| Crystal | System | Theory | Remark | Result |
|---|---|---|---|---|
| glassy InGaZnO$_4$ | reaction Zn-O + H2O → Zn-OH + H-O of one molecule with one Zn-O bond, at one 1.97 Å bond of the attacked ZnO4 unit, selected for low transition-state energy, the leaving O bound to 2 Zn and 2 In at 84°, 113° and 166° from the bond | PBE0-D3(BJ) on r2SCAN+rVV10 geometries | barely checked against measurements; a learned potential made the glass; other bonds change too; probably about 0.2 eV too low, to judge by coupled cluster on molecules; the search is unsure in glasses with a metal; the attacked bond doesn't fully break | energy of the transition state with respect to the separated reactants (free molecule and glass) -0.02 eV |
| monoclinic gallia | F-N pair (F$_\text{O}$–N$_\text{O}$), charge +1, spin 1/2, on the O site with 3 Ga at a mean 1.91 Å and the O site with 3 Ga at a mean 1.87 Å, about C1 symmetry, nucleus: Ga with 3 O at 1.83 to 1.86 Å and 1 N at 1.90 Å, 1.9 Å from the atom with the most spin | DD-PBE0 on HSE06 geometries | - | ⁶⁹Ga quadrupole coupling constant 13.9 MHz; spin density integrated over the atom's Voronoi cell -0.002 electrons |